DFT results

AbC BaC-stacked antiparallel heterobilayer of MgBr2 on ZrSe2, stacking written from the bottom layer up, anion sites capitalized, lattice mismatch fully accommodated by strain by rev-vdW-DF2 (remark: not checked against measurements) -> electrostatic potential step (vacuum above minus below) 90.8 mV, interlayer shear mode of rigid layers 12.5 cm-1, interlayer breathing mode of rigid layers 30.9 cm-1
a bilayer of SnSSe (S-Sn-Se from the bottom) on ZrSe2 in AbC AbC stacking, sites lettered from the bottom, anions in capitals, strained to a common lattice by HSE06-D3(BJ) on r²SCAN+rVV10 geometries (remark: not checked against measurements) -> electrostatic potential step (vacuum above minus below) 262.4 mV
bilayer of GaSe-type GaInS2 (S-Ga-In-S from the bottom) on SnSe2 midway between AbC AccA and AbC BaaB stacking, stacking written from the bottom layer up, anion sites capitalized, lattice mismatch fully accommodated by strain by rev-vdW-DF2 (remark: not checked against measurements) -> electrostatic potential step (vacuum above minus below) -252.4 mV
parallel bilayer of H-WTe2 on ZrS2 midway between AbC AbA and AbC BcB stacking, stacking written from the bottom layer up, anion sites capitalized, lattice mismatch fully accommodated by strain by rev-vdW-DF2 (remark: not checked against measurements; rough, as the gap is nearly or fully closed) -> electrostatic potential step (vacuum above minus below) 607.1 mV
a bilayer of α-In2Se3-type In2S3 (fourfold side up) on α-In2Se3-type In2S3 (fourfold side down) in AbBcA BaCcB stacking, at +4% biaxial strain, sites lettered from the bottom, anions in capitals by HSE06-D3(BJ) on r²SCAN+rVV10 geometries (remark: not checked against measurements) -> electrostatic potential step (vacuum above minus below) -39.3 mV
a bilayer of SnSSe (S-Sn-Se from the bottom) on PtSe2 in AbC BcA stacking, sites lettered from the bottom, anions in capitals, strained to a common lattice by optB86b-vdW (remark: not checked against measurements) -> electrostatic potential step (vacuum above minus below) 232.5 mV, interlayer shear mode of rigid layers 17.2 cm-1, interlayer breathing mode of rigid layers 29.6 cm-1
2L MoSSe (SeMoS–SMoSe, AbA BcB stacking), P⊥ = 4 GPa, sites bottom → top, anions uppercase by rev-vdW-DF2 (remark: not checked against measurements) -> electrostatic potential step (vacuum above minus below) -126.7 mV, interlayer shear mode of rigid layers 30.6 cm-1, interlayer breathing mode of rigid layers 53.3 cm-1, splitting of the top two valence bands at K 135 meV, mean electrostatic potential at the upper layer's atoms minus the lower's -123.8 mV
bilayer of GaSe-type GaInS2 (S-Ga-In-S from the bottom) on SnS2 midway between AbC AccA and AbC BaaB stacking, stacking written from the bottom layer up, anion sites capitalized, lattice mismatch fully accommodated by strain by HSE06-D3(BJ) on r²SCAN+rVV10 geometries (remark: not checked against measurements) -> electrostatic potential step (vacuum above minus below) -441.2 mV